Computed values

According to DFT (PBEsol), the band of the Si-O stretch of OH bonded to Si (mixed with the motion of the slab's own bonds; bend of OH bonded to Si; 2 modes per cell) at the reacting site before the step O-SiMe3* + InMe3 → O-InMe2* + SiMe4 (earlier: SiMe3(NMe2) binds at O-H and loses NMe2 as HNMe2) on Q³ α-cristobalite SiO2(101) surface (4.9 SiOH nm⁻²) (1.6 nm² cell) (remark: not checked against measurements) has an IR band intensity per simulation cell (electric field along the surface normal) of 2.8 km/mol.